Q: What does rMS-RPBEl give for a (110)-oriented cubic TiCrMnAl surface (space group F-43m) (6.3 Å thick) (remark: doubtful)?
A: The magnetic moment is 1.30 μB/atom.

Q: What does r2SCAN give for the (110) surface of LaUAs2 (space group P4/mmm) (5.9 Å film)?
A: The magnetic moment is 0.74 μB/atom.

Task: estimate the PBEsol result for a (110)-oriented cubic Nb2MoCo surface (space group Fm-3m) (6.6 Å thick).
Answer: magnetic moment 0.10 μB/atom

Q: What does r2SCAN give for a (10-10)-oriented trigonal Li3CeSb2 surface (space group P-3m1) (3.9 Å thick)?
A: The magnetic moment is 0.17 μB/atom.